YSc₂InN₄ (yttrium scandium indium nitride) (space group Cmmm), neutral missing indium atom (V_{In}), 32-atom supercell by r2SCAN meta-GGA => average outward breathing displacement of the defect's nearest neighbours 0.096 Å, maximum host-atom displacement Δr_max 0.131 Å
Y₂Pt₉Ag intermetallic (space group P4/mmm), neutral platinum-on-yttrium antisite (Pt_{Y}), 24-atom supercell by r2SCAN meta-GGA => average outward breathing displacement of the defect's nearest neighbours -0.051 Å, maximum host-atom displacement Δr_max 0.104 Å
Ca₂NbN₃ (calcium niobium nitride) (space group Cmc2₁), neutral missing calcium atom (V_{Ca}), 36-atom supercell by r2SCAN meta-GGA => average outward breathing displacement of the defect's nearest neighbours 0.179 Å, maximum host-atom displacement Δr_max 0.254 Å
PtPdNi₂ intermetallic (space group Cm), neutral missing palladium atom (V_{Pd}), 36-atom supercell by r2SCAN meta-GGA => average outward breathing displacement of the defect's nearest neighbours -0.057 Å, maximum host-atom displacement Δr_max 0.088 Å
Mn₂Ni₃Ge (manganese nickel germanide) (space group R3̄m), neutral missing germanium atom (V_{Ge}), 24-atom supercell by r2SCAN meta-GGA => average outward breathing displacement of the defect's nearest neighbours -0.090 Å, maximum host-atom displacement Δr_max 0.092 Å
Ir8Co (space group I4/mmm), neutral Ir vacancy (next to 2 Co and 10 Ir), 27-atom cell by r2SCAN meta-GGA => average outward breathing displacement of the defect's nearest neighbours -0.021 Å, maximum host-atom displacement Δr_max 0.055 Å
CaMgIn intermetallic (space group Pnma), neutral missing calcium atom (V_{Ca}), 24-atom supercell by r2SCAN meta-GGA => average outward breathing displacement of the defect's nearest neighbours -0.009 Å, maximum host-atom displacement Δr_max 0.148 Å
BaZn₂Bi₂ intermetallic (space group I4/mmm), neutral missing bismuth atom (V_{Bi}), 25-atom supercell by r2SCAN meta-GGA => average outward breathing displacement of the defect's nearest neighbours 0.059 Å, maximum host-atom displacement Δr_max 0.167 Å